Calculated properties

transition-state theory on rev-vdW-DF2//r²SCAN+rVV10 (no better than guessing on published processes) predicts that the initial uptake of bis(ethylcyclopentadienyl)ruthenium after the inhibitor (dimethylamino)trimethylsilane (100 Pa; a layer with a one-molecule gap in each cell wherever it stays, which leaves SiOCH with none) on bare W(110) against SiOCH (modelled by methylated amorphous SiO2 with 2.8 Si-CH3 and 1.4 OH per nm²) (precursor pressure of 10 Pa) (remark: this method missed its lab check on sticking probabilities; first steps on ideal surfaces, not a film's selectivity; one patch of a glass that a learned potential made; the limits are for a further step that takes 1 s or no time; the slab may have a lower form; this approach missed its lab check on selectivity; uptake on SiOCH may be too high; uptake on W(110) may be too high) has a lower bound on log10 of the ratio of uptake rates, W(110) to SiOCH, at 150 °C of 19.1 and an upper end of the range of log10(rate on W(110) / rate on SiOCH) for uptake at 150 °C of 22.0.